When the Si_Ga defect in monoclinic gallia (tetrahedral Ga position, defect charge +1, defect conc. 1E20/cm³, carrier–phonon scattering omitted) is calculated with r2SCAN + T-matrix and Boltzmann transport (remark: this method missed its lab check on dopants that give free carriers; the defect's scattering is probably a little low; the longest shear waves are probably too slow), the mean defect-induced phonon scattering rate at 1 THz is 0.18 ns⁻¹. When adsorbed Al(CH3)2Cl on Al/Ir-terminated IrAl(110) is calculated with rev-vdW-DF2, the smallest bond length between Al of the adsorbate and Ir of the surface is 2.48 angstrom, the shortest adsorbate-surface Al-Al bond length is 2.86 angstrom, the smallest bond length between C of the adsorbate and Ir of the surface is 2.22 angstrom, the smallest bond length between Cl of the adsorbate and Al of the surface is 2.52 angstrom, the longest aluminum-carbon bond length in the adsorbate is 2.48 angstrom and the aluminum–chlorine bond length in the adsorbate is 2.28 angstrom. We ran r²SCAN on an O atom (bonded to 2 Ga and 1 Zn; 3.56 Å from the defect) at interstitial H (charge -1; as a hydroxyl; nearest metals Zn at 2.4 Å, Ga at 2.6 Å, Ga at 2.7 Å, Zn at 3.0 Å and Ga at 3.0 Å) in amorphous In-Ga-Zn oxide (In:Ga:Zn = 1:1:2) (remark: such values missed their lab check; a learned potential made the glass; metals trap two of the electrons, and in HSE06 such forms are almost never as stable as charge +1) and found that its C_Q(¹⁷O) is 5.39 MHz and its quadrupolar asymmetry is 0.15. When the gas-phase EI fragmentation Si2H4 + e⁻ → [SiH2]⁺ + SiH2 + 2e⁻ (parent molecule: disilene) is calculated with CCSD(T)//ωB97X-D3(BJ) (remark: not checked against measurements), the thermochemical onset at 0 K is 11.67 eV. When Si substituting for Co at the coincidence interface of B20 CoSi(001) with Ru(0001) (one antisite atom per 0.96 nm², matched at 5:15 surface cells, rotated by 11.6°, Ru strained by 2.5% and -1.4%) is calculated with GGA-PBEsol (remark: not checked against measurements; an idealized interface, with no sites tried inside the Ru; the interface was relaxed in a higher electronic state), the minimum segregation energy over all sites, relative to a substitutional site in bulk CoSi (negative if bound) is -2.74 eV. We ran r2SCAN+rVV10 on Pbcn-Hf0.5Zr0.5O2 containing 6.25 at.% Ga (cation basis) and 3.12 at.% F (anion basis) (relaxed lattice parameters and positions (zero stress), one Hf15Zr15Ga2O62F2 SQS, no configurational averaging) and found that its Q_Bader(Ga), mean is 2.05 e, its Q_Bader(Hf), mean is 2.74 e, its Q_Bader(Zr), mean is 2.70 e, its Q_Bader(O), mean is -1.36 e and its Q_Bader(F), mean is -0.81 e. We ran B3LYP-D4/C-PCM on the second saddle point along the reaction path for Si–O bond rupture by H3PO4 in water-solvated Si(OSiH3)(OH)2-OH (cluster model for SiO2) (3 further explicit waters, etchant at 1 mol/L, associative path; at this point: Si-O breaks) and found that its silicon–oxygen separation along the bond to the leaving group is 2.269 angstrom and its magnitude of the unstable-mode frequency is 88 cm⁻¹. We ran ωB97M(2)//PBE0-D3(BJ) on the gas-phase reaction Rh(thd)(cod) → Rh(thd) + cod (cod: 1,5-cyclooctadiene, thd: 2,2,6,6-tetramethyl-3,5-heptanedionato) (remark: not checked against measurements; the functionals disagree widely; a ground state's spin is unsure) and found that its DH_298 (bond dissociation enthalpy) is 403.9 kJ mol⁻¹. We ran PBE0-D3(BJ) on the gas-phase reaction Fe(acac)3 → Fe(acac)2 + acac (acac: acetylacetonato) (remark: a ground state's spin is unsure) and found that its shortest Fe-O distance to the leaving ligand in the reactant is 2.011 angstrom, its longest Fe-O bond length to the leaving ligand in the reactant is 2.019 angstrom, its total Mayer-Wiberg bond order to the leaving ligand is 0.61, its Bader charge of the leaving ligand in the reactant is -0.67 e and its vertical electronic dissociation energy (unrelaxed fragments) is 347 kJ mol⁻¹. We ran LAK on r2SCAN geometries on Fd-3m Ge with [C_Ge] = 1.4×10²¹ cm⁻³ (3.12% of lattice sites) (periodic charge-neutral doping, pristine r2SCAN lattice constants, SOC not included, using the L-valley conduction band edge) (remark: not checked against measurements) and found that its host-core-aligned shift of the valence band maximum (VBM) with doping is -0.038 eV, its spectral weight retained by the valence band edge is 93 %, its atom-projected weight of C at the valence band edge EV is 2.4 %, its CBM shift upon doping, with host-core alignment is -0.170 eV, its band-unfolding weight of the CBM state is 89 % and its CBM weight on C is 2.5 %. When the reaction Rh(CO)4* → Rh(CO)3* + CO* on Rh(111) is calculated with harmonic transition-state theory on r2SCAN+rVV10//rev-vdW-DF2 (remark: the same calculation in rev-vdW-DF2 missed its lab check on barriers; a ligand is bound by another atom than usual; no saddle, as the path falls straight to the products; the slab's lower magnetic state isn't used), the log10(k1/s⁻¹), forward step, T = 200 °C is 12.3, the log10(k1/s⁻¹), forward step, T = 300 °C is 12.3 and the log10(k1/s⁻¹), forward step, T = 400 °C is 12.4. We ran DD-PBE0 on self-trapped holes (a peroxide at charge +2) in amorphous In-Ga oxide (In:Ga = 2:1) (on atoms within a few Å of an O site at the top of the valence band, originally bonded to Ga at 1.82 Å, In at 2.11 Å, In at 2.25 Å, Fermi level at the conduction band minimum, against the perfect film) (remark: a learned potential made the glass; not checked against measurements, and a related check on crystals missed; one site in one model) and found that its E_f (q = +2) is 3.57 eV.